First-principles data

- CeRu4Sb12 (Im-3), Sb-121 Mossbauer data: r²SCAN Sb isomer shift δ (vs. InSb) -0.26 mm/s, eQV_zz(Sb) 8.32 mm/s, principal component of the electric field gradient at the antimony site -19.0 ×10²¹ V/m², asymmetry parameter η of the Sb EFG tensor 0.40
- Pt<sub>3</sub>Sb (Cmmm), Mössbauer hyperfine parameters of 121Sb: r²SCAN Sb isomer shift δ (vs. InSb) -0.03 mm/s, eQV_zz(Sb) 1.74 mm/s, principal component of the electric field gradient at the antimony site -3.97 ×10²¹ V/m², asymmetry parameter η of the Sb EFG tensor 0.24
- BaLaPt<sub>2</sub>Sb<sub>2</sub> (P-3m1), Mössbauer hyperfine parameters of 121Sb: r2SCAN+rVV10 Sb isomer shift δ (vs. InSb) 1.75 mm/s, eQV_zz(Sb) 8.25 mm/s, principal component of the electric field gradient at the antimony site -18.8 ×10²¹ V/m², asymmetry parameter η of the Sb EFG tensor 0.00
- MnSbF<sub>4</sub> (I4<sub>1</sub>/amd), Mössbauer hyperfine parameters of 121Sb: r²SCAN Sb isomer shift δ (vs. InSb) -9.16 mm/s, eQV_zz(Sb) 30.86 mm/s, principal component of the electric field gradient at the antimony site -70.4 ×10²¹ V/m², asymmetry parameter η of the Sb EFG tensor 0.00
- SbSiTe3 (R-3), Sb-121 Mossbauer data: r2SCAN+rVV10 Sb isomer shift δ (vs. InSb) -7.09 mm/s, eQV_zz(Sb) -1.91 mm/s, principal component of the electric field gradient at the antimony site 4.37 ×10²¹ V/m², asymmetry parameter η of the Sb EFG tensor 0.00
- paracostibite (cobalt antimony sulfide), Mössbauer hyperfine parameters of 121Sb: r²SCAN Sb isomer shift δ (vs. InSb) -0.68 mm/s, eQV_zz(Sb) -16.26 mm/s, principal component of the electric field gradient at the antimony site 37.1 ×10²¹ V/m², asymmetry parameter η of the Sb EFG tensor 0.16
- Na<sub>5</sub>AuSb<sub>2</sub> (R-3m), Mössbauer hyperfine parameters of 121Sb: r2SCAN+rVV10 Sb isomer shift δ (vs. InSb) 1.10 mm/s, eQV_zz(Sb) -5.49 mm/s, principal component of the electric field gradient at the antimony site 12.5 ×10²¹ V/m², asymmetry parameter η of the Sb EFG tensor 0.00
- Sr2BiSbO6 (Pn-3), 121Sb Mössbauer spectrum: r²SCAN Sb isomer shift δ (vs. InSb) 7.73 mm/s, eQV_zz(Sb) 0.05 mm/s, principal component of the electric field gradient at the antimony site -0.109 ×10²¹ V/m², asymmetry parameter η of the Sb EFG tensor 0.00